S_i at the fcc Cu asymmetric Σ75 (3 4̄ 0)/(2 1̄1 10) GB (52.2° misorientation), site ranked 21 of 62 from the most stable by a learned potential, 1.04 solute atoms per nm² by r²SCAN (remark: the solute changed the boundary's structure) → shortest S-Cu distance 2.44 Å, Bader charge of the S solute -0.76 e, Voronoi volume of the S solute 12.7 Å³